At the rev-vdW-DF2 level, dicopper selenide (Cu₂Se) [#12] shows an electronic DOS in a window of about ±0.2 eV centered on the Fermi energy of 0.189 states/eV per atom.
According to BEEF-vdW, YCaSe₂ [#166] has an electronic DOS in a window of about ±0.2 eV centered on the Fermi energy of 0.399 states/eV per atom, a mean Fermi velocity ⟨vF⟩ of 5.808 10⁵ m/s, a direction-averaged Drude plasma frequency of 4.165 eV, an in-plane Drude plasma frequency of 4.523 eV, a Drude ħω_p (c-axis component) of 3.335 eV and a directionally averaged resistivity–mean free path product of 19.08 10⁻¹⁶ Ω m².
At the HSE06 level, dizirconium silicide (Zr₂Si) [#140] (-0.8% equibiaxial strain in (001)) shows an electronic DOS in a window of about ±0.2 eV centered on the Fermi energy of 0.379 states/eV per atom, an E_strained − E_unstrained of 2.017 meV atom⁻¹ and an average of the two in-plane principal stresses (tension taken as positive) of -2.272 GPa.
According to LDA, TlCr₂ [#139] has an electronic DOS in a window of about ±0.2 eV centered on the Fermi energy of 0.916 states/eV per atom and a mean Fermi velocity ⟨vF⟩ of 3.087 10⁵ m/s.
According to PBEsol, InTiSeS [#160] has an electronic DOS in a window of about ±0.2 eV centered on the Fermi energy of 0.527 states/eV per atom, a mean Fermi velocity ⟨vF⟩ of 4.041 10⁵ m/s, a direction-averaged Drude plasma frequency of 3.596 eV, an in-plane Drude plasma frequency of 4.126 eV, a Drude ħω_p (c-axis component) of 2.178 eV and a directionally averaged resistivity–mean free path product of 18.21 10⁻¹⁶ Ω m².
At the AM05 level, LiO₈ [#5] (-0.8% equibiaxial strain in (001)) shows an electronic DOS in a window of about ±0.2 eV centered on the Fermi energy of 0.281 states/eV per atom.
According to r²SCAN+SOC, AgCu [#59] (fixed AuAg cell) has an electronic DOS in a window of about ±0.2 eV centered on the Fermi energy of 0.284 states/eV per atom and a mean Fermi velocity ⟨vF⟩ of 10.91 10⁵ m/s.
At the MS-PBEl level, WHfSe₂Te₂ [#156] (fixed VWSe₂Te₂ cell) shows an electronic DOS in a window of about ±0.2 eV centered on the Fermi energy of 0.382 states/eV per atom.
At the PBEsol+SOC level, Pt₂MoS₆ [#12] shows an electronic DOS in a window of about ±0.2 eV centered on the Fermi energy of 0.333 states/eV per atom, a maximum spin magnetic moment on a single atom of 1.281 μ_B and a maximum absolute local orbital moment of 0.066 μ_B.
According to rev-vdW-DF2, PtIrMoW [#47] has an electronic DOS in a window of about ±0.2 eV centered on the Fermi energy of 0.603 states/eV per atom and a mean Fermi velocity ⟨vF⟩ of 4.896 10⁵ m/s.
According to r²SCAN+SOC, Cu₃Pt [#12] (fixed PtAu₃ cell) has an electronic DOS in a window of about ±0.2 eV centered on the Fermi energy of 0.453 states/eV per atom and a mean Fermi velocity ⟨vF⟩ of 5.554 10⁵ m/s.
According to mBEEF, GaTi₅ [#65] (uniaxially strained by +3% along [001]) has an electronic DOS in a window of about ±0.2 eV centered on the Fermi energy of 1.244 states/eV per atom, an E_strained − E_unstrained of 2.999 meV atom⁻¹ and a σ (uniaxial, tension positive) of 1.932 GPa.
According to r²SCAN+SOC, B11 TiAu [P4/nmm] has an electronic DOS in a window of about ±0.2 eV centered on the Fermi energy of 0.510 states/eV per atom.
At the BEEF-vdW level, Mg2ScPd2 [C2/m] shows an electronic DOS in a window of about ±0.2 eV centered on the Fermi energy of 0.583 states/eV per atom.
At the r²SCAN level, Pt₅V [#65] (fixed TiPt₅ cell) shows an electronic DOS in a window of about ±0.2 eV centered on the Fermi energy of 1.074 states/eV per atom, a spin polarisation near the Fermi level of 29.28 % and a maximum spin magnetic moment on a single atom of 1.514 μ_B.
According to HSE06, AlCoTa [#74] has an electronic DOS in a window of about ±0.2 eV centered on the Fermi energy of 0.585 states/eV per atom.
At the LDA level, Cd₃Zr₂ [#129] (remark: doubtful) shows an electronic DOS in a window of about ±0.2 eV centered on the Fermi energy of 0.711 states/eV per atom.
At the r²SCAN level, Be [P63/mmc] shows an electronic DOS in a window of about ±0.2 eV centered on the Fermi energy of 0.066 states/eV per atom, a direction-averaged Drude plasma frequency of 5.954 eV, an in-plane Drude plasma frequency of 6.343 eV, a Drude ħω_p (c-axis component) of 5.090 eV, a directionally averaged resistivity–mean free path product of 18.70 10⁻¹⁶ Ω m² and a (ρλ)_ab of 16.96 10⁻¹⁶ Ω m².
According to PBEsol, IrCuLaP₂ [#119] has an electronic DOS in a window of about ±0.2 eV centered on the Fermi energy of 0.386 states/eV per atom, a VRH shear modulus G of 63.65 GPa, a Hill-averaged Young's modulus of 164.1 GPa, an elastic tensor component C11 of 227.1 GPa, an elastic tensor component C12 of 80.82 GPa and an elastic tensor component C13 of 99.98 GPa.
According to PBEsol, TaIr [Pnma] has an electronic DOS in a window of about ±0.2 eV centered on the Fermi energy of 0.558 states/eV per atom, a VRH shear modulus G of 96.09 GPa, a Hill-averaged Young's modulus of 257.0 GPa, a relative total energy (P4/mmm phase taken as zero) of 33.69 meV atom⁻¹, a Poisson's ratio νH in the Hill approximation of 0.337 and a longitudinal acoustic velocity (polycrystalline average) of 4.481 km/s.
According to PBEsol, ordered IrGa₀.₅Al₀.₅ [#123] (fixed Co₂GaAl cell) has an electronic DOS in a window of about ±0.2 eV centered on the Fermi energy of 0.243 states/eV per atom and a mean Fermi velocity ⟨vF⟩ of 4.032 10⁵ m/s.
At the HISS level, IrNiRu₂Sr₂As₄ [#21] shows an electronic DOS in a window of about ±0.2 eV centered on the Fermi energy of 0.292 states/eV per atom.
According to v2-sregTM, Ru₃WSi₂ [#123] has an electronic DOS in a window of about ±0.2 eV centered on the Fermi energy of 0.356 states/eV per atom.
At the HSE06 level, AuAlBa₂ [#38] (fixed Ba₂MgAu cell) shows an electronic DOS in a window of about ±0.2 eV centered on the Fermi energy of 0.755 states/eV per atom and a mean Fermi velocity ⟨vF⟩ of 3.294 10⁵ m/s.
According to PBEsol, Ga₃InNAs₃ [#6] has an electronic DOS in a window of about ±0.2 eV centered on the Fermi energy of 0.062 states/eV per atom.
At the PBEsol level, PtRu₅ [#189] shows an electronic DOS in a window of about ±0.2 eV centered on the Fermi energy of 0.868 states/eV per atom, a VRH shear modulus G of 182.4 GPa, a Hill-averaged Young's modulus of 464.2 GPa, an elastic tensor component C11 of 604.5 GPa, an elastic tensor component C12 of 208.7 GPa and an elastic tensor component C13 of 187.5 GPa.
According to r²SCAN, Bi₂La₃S [#71] has an electronic DOS in a window of about ±0.2 eV centered on the Fermi energy of 0.379 states/eV per atom.
At the r²SCAN level, AgNiHf [#107] shows an electronic DOS in a window of about ±0.2 eV centered on the Fermi energy of 0.337 states/eV per atom, a mean Fermi velocity ⟨vF⟩ of 5.331 10⁵ m/s, a direction-averaged Drude plasma frequency of 4.211 eV, an in-plane Drude plasma frequency of 4.593 eV, a Drude ħω_p (c-axis component) of 3.319 eV and a directionally averaged resistivity–mean free path product of 16.10 10⁻¹⁶ Ω m².
According to TPSS, MoVW₂ [#225] (fixed Nb₂VMo cell) has an electronic DOS in a window of about ±0.2 eV centered on the Fermi energy of 0.476 states/eV per atom and a mean Fermi velocity ⟨vF⟩ of 6.524 10⁵ m/s.
At the HSE06 level, Os₂Mn₂YLaP₄ [#21] shows an electronic DOS in a window of about ±0.2 eV centered on the Fermi energy of 0.339 states/eV per atom, a VRH shear modulus G of 102.9 GPa, a Hill-averaged Young's modulus of 248.1 GPa, a Poisson's ratio νH in the Hill approximation of 0.206, a longitudinal acoustic velocity (polycrystalline average) of 5.576 km/s and a vt (polycrystal) of 3.394 km/s.
According to mBEEF, eta-Ti₃N₂ (pressurized to 15 GPa) has an electronic DOS in a window of about ±0.2 eV centered on the Fermi energy of 0.343 states/eV per atom.
According to MS-PBEl, BaFe2PAs [I4mm] (+1.5% uniaxial strain along [100]) has an electronic DOS in a window of about ±0.2 eV centered on the Fermi energy of 0.575 states/eV per atom, an E_strained − E_unstrained of 1.758 meV atom⁻¹ and a σ (uniaxial, tension positive) of 2.054 GPa.